DFT results

crystal  case  theory  remark  total energy relative to the AbbA BccB-stacked bilayer [meV per unit cell]  van der Waals gap (distance between facing atomic planes) [Å]  Δφ (electrostatic potential in vacuum, above minus below) [mV]
parallel bilayer of GaSe with its upper layer shifted 1/6 of the cell's long diagonal from AbbA AbbA stacking  sites lettered from the bottom, anions in capitals, AbbA BccB is at 1/3  r2SCAN+rVV10  not checked against measurements  41.62  3.684  -2.6